formula, space group, functional, result
GaRu, Immm, DFT-LDA, density of electronic states g(E) within roughly 0.2 eV on either side of the Fermi level 0.753 states/eV per atom; average v_F 4.229 10⁵ m/s
Zr2ScAs, Cmcm, r2SCAN meta-GGA, density of electronic states g(E) within roughly 0.2 eV on either side of the Fermi level 0.933 states/eV per atom; Hill shear modulus 53.44 GPa; Hill-averaged Young's modulus 136.2 GPa; Poisson's ratio (Voigt–Reuss–Hill average) 0.275; polycrystalline longitudinal sound velocity 5.370 km s⁻¹; polycrystalline shear wave velocity 2.993 km s⁻¹